SnH$_{4}$-adsorbed α-cristobalite SiO$_{2}$ (101) surface, 4.9 single silanol groups/nm², non-dissociative adsorption, θ = 0.61 nm⁻² | HSE06-D3//r2SCAN+rVV10 (remark: the same calculation in r2SCAN+rVV10 missed its lab check) | adsorption energy (negative if bound) -0.34 eV